First-principles data

When Ag5 Cd1 in #123 is calculated with mBEEF, the average volume per atom is 17.9 A^3/atom.